1. amorphous InGaZnO4, O atom (neighbours Ga at 1.86 Å (which has 4 O), Zn at 1.92 Å (4 O), In at 2.15 Å (5 O), Zn at 2.38 Å (5 O)), defect-free, quenched sample 7, 1 eV broadening, energy scale calibrated to ZnO's measured peak: r²SCAN with a full core hole (remark: such values missed their lab check; a learned potential made the glass) onset of the O K-edge absorption (where the cross-section reaches 0.25 Mb) 532.35 eV, centroid of the O K-edge absorption (over 528 to 548 eV) 538.35 eV, peak energy of the O K-edge absorption (1st of 3 peaks) 535.0 eV, peak energy of the O K-edge absorption (2nd of 3 peaks) 537.3 eV, peak energy of the O K-edge absorption (3rd of 3 peaks) 540.9 eV
2. boron substituting for aluminum at the 180-degree domain wall on (10-10) in wurtzite AlN, the zigzag inversion boundary IDB*, at +2% biaxial strain across the polar axis, charge 0, one defect per 93 Å² of wall, wall moving held flat: PBEsol on r²SCAN+rVV10 geometries (remark: not checked against measurements) barrier for the wall to step through the defect (easier direction) 2.173 eV, barrier for the wall to step through the defect (harder direction) 2.177 eV, highest overall climb for the wall to pass the defect (easier direction) 2.364 eV, highest overall climb for the wall to pass the defect (harder direction) 2.364 eV, barrier for the same area of wall without the defect 2.288 eV